compound & symmetry & system & theory & remark & result \\
\hline
Ni adatom on Ni/Si-terminated δ-Ni2Si(001) & - & unreconstructed surface, lowest-energy termination & PBEsol & not checked against measurements; this ideal face wouldn't be stable in equilibrium & effective energy of formation at 300 °C with respect to the bulk stoichiometric crystal -0.10 eV \\
Ti5Si3 & P63/mcm & Si on Ti's site paired with one Ti vacancy & RPBE & the same calculation in r2SCAN missed its lab check on diffusion in compounds; uses lower magnetic states in which it wasn't relaxed & effective formation energy at 300 °C and exact stoichiometry 5.67 eV \\
single Hf vacancy at the mixed Hf/Si-terminated HfSi(001) surface (FeB type) & - & unreconstructed surface, lowest-energy termination & r2SCAN & not checked against measurements; uses lower magnetic states in which it wasn't relaxed; this ideal face wouldn't be stable in equilibrium & effective energy of formation at 300 °C with respect to the bulk stoichiometric crystal 0.71 eV \\
Hf adatom on the Al termination of DO22 Al$_3$Hf(112) & - & as-cleaved surface cell kept, top atoms shifted to the lowest minimum found & RPBE & not checked against measurements; its lowest form is Hf on Al's site plus Al adatom; uses lower magnetic states in which it wasn't relaxed & effective energy of formation at 300 °C with respect to the bulk stoichiometric crystal 1.45 eV \\